Simulation summary

At the ωB97X-D3(BJ) level, gaseous Co(O)H2 (name: dihydridooxocobalt) (remark: a species has a lower, rearranged form; the neutral has a lower form) shows a cobalt–oxygen distance of 1.537 Å, a centre-to-ligand Co–H distance of 1.447 Å, an angle H-Co-H of 97 degrees and an angle subtended at Co by H and O of 107 degrees.
According to ωB97M-V/C-PCM//B3LYP-D4, the cleavage of the germanium–hydrogen bond by aqueous F⁻ in germanium modeled as a GeH(GeH$_{3}$)$_{2}$–H cluster (no further explicit waters, etchant at 1 mol/L, direct path with no adduct) (remark: this method missed its lab check; rough, as its top isn't a saddle; with so few waters the separated reactants lie too high, so the etchant seems too reactive; ωB97M-V's barriers for Ge and SiGe are far above those from measured etch rates) has an overall free-energy barrier ΔG‡ (25 °C, largest climb from the reactants or any earlier minimum) of 114.3 kJ/mol and a common logarithm of the transition-state theory (TST) rate per bond per second in 1 molar etchant at 25 °C of -7.2.
According to r2SCAN+rVV10, a C atom (bonded to 3 H and C; one of 2 alike) of gaseous propane (C3H8) (free gas-phase molecule) has a carbon–hydrogen bond length of 1.09 Å and a carbon–carbon bond length of 1.52 Å.
According to HSE06 + transition-state theory with r2SCAN prefactors, H interstitial in amorphous In-Zn-O (In:Zn = 1:5) (150-atom model no. 5) (remark: a learned potential made the glass; the activation energy is too high, to judge by measurements) has a base-10 logarithm of the defect diffusivity in cm²/s at 100 °C in the +1 charge state of -17.2, a base-10 logarithm of the defect diffusivity in cm²/s at 200 °C in the +1 charge state of -13.7, a base-10 logarithm of the defect diffusivity in cm²/s at 300 °C in the +1 charge state of -11.4 and a base-10 logarithm of the defect diffusivity in cm²/s at 400 °C in the +1 charge state of -9.7.
According to r2SCAN on r2SCAN+rVV10 geometries, a Cl atom (bonded to Ru of the surface) of reacted SOCl2 (split into OS (on Ru) and 2 × Cl (on Ru)) on Ru(0001)-(2×2) with 0.25 ML of O in hcp sites (areal coverage of 0.99 per square nanometer) (remark: other products may be lower) has a net Bader charge of the chlorine atom in the ground state of -0.46 e, a Bader charge of Cl with the core hole (hole charge included) of 0.03 e and a number of electrons gained by the adsorbate on core-hole formation from Bader analysis, which overestimates the charge transfer of 0.60.
At the r2SCAN-D4//ωB97X-D3(BJ) level, the gas-phase dissociative ionization e⁻ + In(iPr)2 → In(iPr)⁺ + iPr + 2 e⁻ (remark: not checked against measurements) shows a thermodynamic energy threshold E$_{thr}$ at 0 K of 7.17 eV.
According to PBEsol ΔSCF on r2SCAN geometries, the (Sn$_\text{Hf}$ + Al$_\text{Hf}$) complex in baddeleyite-type HfO$_{2}$ (charge -3, atom: O with 1 Al at 1.84 Å, 1 Hf at 2.05 Å and 1 Sn at 2.21 Å, 1.8 Å from the defect) (remark: such values missed their lab check) has an oxygen 1s core-electron binding energy minus its value at the same site in the defect-free lattice of -1.21 eV and an O 1s core-level binding energy shift relative to the average over O sites in the perfect crystal of -1.45 eV.
According to LAK on r2SCAN geometries, an O atom (bonded to 2 In and 2 Zn at 1.91 to 2.27 Å) in underdense amorphous InGaZnO$_{4}$ of density 5.53 g/cm³ (quenched, defect-free, sample ID 4) (remark: such values missed their lab check; a learned potential made the glass) has a nuclear quadrupole coupling constant C_Q of ¹⁷O of 3.20 MHz.
According to r2SCAN, a Ga atom (bonded to 5 O; 3.93 Å from the defect) at interstitial H (charge +1; as a hydroxyl; nearest metals Zn at 2.3 Å, Zn at 2.3 Å, In at 2.6 Å, Ga at 2.8 Å and In at 3.0 Å) in amorphous In-Ga-Zn oxide (In:Ga:Zn = 2:1:1) (remark: not checked against measurements; a learned potential made the glass; without the cell's charged background, about 0.2 eV higher per unit of positive charge; with the core hole its sign may differ) has an initial-state Ga 1s core-level shift (CLS) from the mean Ga binding energy in the defect-free film of -0.45 eV and a change in the atom's initial-state Ga 1s binding energy on introducing the defect of 0.00 eV.
At the HSE06 level, N on O's site next to interstitial Cu in alpha-quartz SiO2 [P3221] (in its lowest form at each charge) (remark: not checked against measurements) shows a (+2/+1) double donor level above the valence band of 0.66 eV.
According to rev-vdW-DF2//r2SCAN+rVV10, the reaction O-H* + O-Si(SiCl3)Cl2* → (O)2Si(SiCl3)Cl* + HCl (later ligand exchange; following O-H* + Si2Cl6 → O-Si(SiCl3)Cl2* + HCl; the grafted Si is bonded to one O and two OH of the surface; SiCl3 = trichlorosilyl) on hydroxylated α-Al2O3(0001), with 15.3 bridging OH per nm² (1.37 nm² cell) (remark: not checked against measurements; other bonds change too) has an energy change of reaction, final state = separated products of 0.88 eV.
According to PBEsol, Co$_\text{i}$ in GaN (most stable configuration on the diffusion path) (remark: not checked against measurements) has a relaxation volume in charge state +2 with the Fermi level at the valence band maximum of 11.9 Å3 and a relaxation volume ΔV$_{rel}$ of the +2 charge state, Fermi energy at the conduction band edge of 23.1 Å3.
At the HSE06 (partly with r2SCAN force constants) + T-matrix and Boltzmann transport level, Al$_\text{C}$ in 4H-SiC (4H polytype, hexagonal carbon site, q = +1, 2 unpaired spins, without phonon-carrier scattering, orientation-averaged) (remark: the same calculation in r2SCAN missed its lab check on dopants that give free carriers; the defect's scattering is probably a little low; leaves out scattering by the defect's spin or reorientation; rough, as it's largely extrapolated to long waves; from a small supercell, whose images affect the defect strongly) shows a κ$_{ph}$ (T = 300 K, n$_{def}$ = 1 × 10²¹ cm⁻³) of 63.5 W m-1 K-1.
At the HSE06 on r2SCAN geometries level, an O atom (bonded to 4 In at 2.12 to 2.27 Å) in amorphous InZnO_x (In/Zn = 2/1) (quenched, defect-free, sample ID 1) (remark: such values missed their lab check; a learned potential made the glass) shows a nuclear quadrupole coupling constant C_Q of ¹⁷O of 1.99 MHz.
According to RPBE, HCHO on an otherwise clean Ir(111) surface (molecularly adsorbed at 0.98 per nm²) (remark: the same calculation in r2SCAN+rVV10 missed its lab check; at best metastable, as a reacted form is lower in r2SCAN+rVV10) has an adsorption energy E$_{ads}$ (negative = exothermic) of -0.20 eV.
According to r2SCAN, Cl on the Al sublattice at the Σ5 (310)[001] symmetric tilt GB of Cu3Au-type Al$_{3}$Sc (most stable solute configuration, Γ = 1/1.06 atoms/nm²) has a distance between the chlorine solute and its closest aluminum neighbor of 2.24 Å, a distance between the chlorine solute and its closest scandium neighbor of 2.58 Å, a Bader charge of solute Cl of -1.07 e and a Cl solute Voronoi volume of 18.4 Å3.